crystal, symmetry, system, functional, DOS within ~0.4 eV of EF [states/eV per atom]
HfTiP, P31m, "neutral P-site vacancy (next to 6 Hf and 3 Ti), 27-site supercell", DFT-PBEsol, 0.707